DFT results

| Crystal | Space group | Case | Theory | Result |
|---|---|---|---|---|
| Ge₃N₄ | I4̄3d, cubic | - | PBEsol | V/N 11 Å³/atom |
| WPtS₄ | I4̄, tetragonal | - | PBE | ΔE_f -0.2 eV/atom |
| K₂S₃ | Cmc2₁, orthorhombic | -1.5% biaxial strain in the (001) plane | PET-OMAD-S (machine-learned potential) | strain energy 1.700 meV/atom; average in-plane normal stress (+ tensile, − compressive) -0.689 GPa |
| ordered MgS₀.₅Se₀.₅ | P3m1, trigonal | at 2 GPa | PBE | ε(0) 7 |
| Y₄AsO₄Cl | P2/m, monoclinic | -1% uniaxial strain along [010] | PBE | V/N 17 Å³/atom |
| Rb₃BrI₂ | P3̄m1, trigonal | - | PBE | elastic modulus C13 7.87 GPa; elastic modulus C33 14.69 GPa; elastic modulus C44 7.75 GPa; ν_H 0.278; polycrystalline P-wave velocity 2.273 km/s; polycrystalline transverse sound velocity 1.260 km/s |
| BaNi₂PAs | I4mm, tetragonal | +1% biaxial strain in the (001) plane | PBEsol | out-of-plane strain ε_⊥ for the (001) orientation -1.308 % |
| Al3PAs2 | I-4m2 | - | PBE+D3(BJ) | Hill shear modulus 42.58 GPa; E_VRH 108.1 GPa; elastic modulus C11 144.0 GPa; elastic modulus C12 31.73 GPa; elastic modulus C13 59.17 GPa |